First-principles data

gas-phase dissociative electron attachment e⁻ + SiMeCl2 → SiCl2⁻ + CH3 by CCSD(T)//ωB97X-D3(BJ) (remark: not checked against measurements) => thermodynamic energy threshold E_thr at 0 K 0.83 eV
Al (aluminum) (Fm-3m), under uniaxial strain perpendicular to (110), in-plane lattice parameters fixed by DFT-r2SCAN => relative change in volume ΔV/V_0 under 1.2% tensile strain 1.2 %, relative change in volume ΔV/V_0 under 3% tensile strain 3.0 %, relative change in volume ΔV/V_0 under 6% tensile strain 6.0 %, relative change in volume ΔV/V_0 under 9% tensile strain 9.0 %, relative change in volume ΔV/V_0 under 12% tensile strain 12.0 %, relative change in volume ΔV/V_0 under 15% tensile strain 15.0 %
binding of H3PO4 to [MoO2(OH)2(H2O)] in water to give [MoO2(H2PO4)(OH)(H2O)2], ligand, in any protonation state: phosphate by ωB97M-V/SMD//B3LYP-D4 with 12 explicit outer waters plus a DLPNO-CCSD(T) correction found without them (remark: not checked against measurements, and ωB97M-V/SMD's mean absolute error on binding constants is 1.8 log units) => log10 equilibrium constant (25 °C) 4.5
gas-phase insertion reaction of SiH2 with TaF5 giving Ta(SiH2F)F4 by ωB97X-D3(BJ) => charge on the tantalum centre in the product by Hirshfeld partitioning 0.84 e, charge on the silicon centre in the product by Hirshfeld partitioning 0.30 e
α-cristobalite SiO2(101) with 4.9 single silanols per nm², etch step (*O)3SnF + HF(g) + H2O(g) → (*O)2SnF2···*OH + H2O(g) (HF adding across the Sn-O back bond, with H2O as the proton's relay; Sn in place of the reacting Si atom), 1.63 nm² cell by HSE06-D3(BJ)//r²SCAN+rVV10 (remark: not checked against measurements) => energy of co-adsorption of both molecules prior to reaction (exothermic negative) -1.49 eV, ΔE (separated reactants → separated products) -0.71 eV, energy of the separated products relative to the separated reactants for the best site found -0.80 eV, energy of the adsorbed products relative to the separated reactants -1.49 eV, desorption energy E_des of the volatile product 0.78 eV
Si (silicon), rhodium at a substitutional site (Rh_Si), charge 0, spin 1/2, about C3v symmetry, nucleus: Si with 4 Si at 2.34 to 2.35 Å, 2.34 Å from the atom with the most spin, mean of 3 alike by PBEsol on HSE06 geometries (remark: sensitive to the k-mesh; the isotropic part lacks core polarization) => ²⁹Si isotropic hf coupling (A_xx + A_yy + A_zz)/3 1.31 MHz, A_dip(²⁹Si) (A∥ = A_iso + 2A_dip) 0.40 MHz
amorphous Al2O3 with 7.2 OH per 100 Å² of surface, tetrakis(dimethylamido)hafnium adsorbed on a full inhibitor layer of ethanol (bound by EtOH + OH* → C2H5O* + H2O; 5.4 per nm²), less one molecule per cell,, slab cell with a surface area of 1.11 nm² by optB88-vdW//r²SCAN+rVV10 (remark: not checked against measurements; one patch of a glass that a learned potential made; the slab has a lower form) => molecular adsorption energy, E(surface + molecule) − E(surface) − E(molecule) -1.19 eV
InGaZnO4 in the amorphous phase, O atom (bonded to 1 In and 2 Ga; 3.21 Å from the defect) at an O vacancy (charge +2; the missing O was bonded to 2 In and 1 Ga; nearest metals In at 2.3 Å, Ga at 2.9 Å, In at 3.0 Å, Ga at 3.7 Å and Ga at 3.8 Å) by LAK on r²SCAN geometries (remark: such values missed their lab check; a learned potential made the glass) => ¹⁷O quadrupolar coupling constant C_Q 4.45 MHz